DFT results

Crystal, Symmetry, System, Method, Remark, Smallest-magnitude principal value of the ¹⁴N hyperfine tensor [MHz], Intermediate-magnitude principal value of the ¹⁴N hyperfine tensor [MHz], Largest-magnitude principal component of the nitrogen-14 hyperfine interaction [MHz], Core-polarization contribution to the ¹⁴N isotropic hyperfine coupling constant [MHz]
BN, F-43m, "vacancy of B next to interstitial H, charge +1, spin 3/2, about C3v symmetry, nucleus: N with 1 H at 1.03 Å and 3 B at 1.56 Å, 2.78 Å from the atom with the most spin", DFT-HSE06, a state with opposed spins is lower; not HSE06's ground state, -0.01, -0.01, 4.58, -1.71
wurtzite gallium(III) nitride, "P63mc, no. 186", "Fe_Ga–O_N, charge +1, spin 5/2, about Cs symmetry, nucleus: N with 1 Fe at 1.94 Å and 3 Ga at 1.95 to 1.96 Å, 1.94 Å from the atom with the most spin, mean of 2 alike", DFT-HSE06, -, 3.51, 3.70, 6.74, -1.77